DFT (r2SCAN) run on Sr2Al3Sn in R-3m, Ga substituting for Al, 1 in 12 finished: density of states N(E) averaged over approximately E_F ± 0.4 eV = 0.383 states/eV per atom
hybrid DFT (HSE06) run on RbNbCl6 in R-3 (remark: doubtful) finished: m_e* = 1.91 m0
r²SCAN+D3(BJ) run on Ti2Se3 in P2_1/m finished: volume per atom = 20.0 Å³ per atom
hybrid DFT (HSE06) run on K2NaInBr4 in P2/m, point defect Pb_{In}, 1 in every 4 substituted finished: calculated width of the largest electronic gap close to E_F = 2.159 eV, calculated energy separation between the highest filled and lowest empty states = 1.413 eV, net spin magnetization integrated over the cell = 1 Bohr magnetons, largest local spin magnetic moment μ_spin = 0.427 Bohr magnetons